bare Mo(110), Mo atom (in ClMoO2; bonded to 2 O and Cl, and to 3 Mo of the surface) of reacted MoO2Cl2 (split into ClMo (on Mo), 2 × O (on Mo) and Cl (on Mo)), coverage 0.89 per nm² by r2SCAN ΔSCF on r2SCAN+rVV10 geometries (remark: its lab check passed, but had no case like this; other products may be lower; less sure for a transition metal in a compound) => core-level Mo 3d5/2 binding energy (from the Fermi level, calibrated to one measured line) 227.79 eV, core-level Mo 3d5/2 binding-energy shift (relative to the substrate's own line) -0.10 eV, initial-state part of the Mo 3d5/2 shift (relative to the substrate's own line) 0.11 eV, final-state (screening) part of the Mo 3d5/2 shift (relative to the substrate's own line) -0.21 eV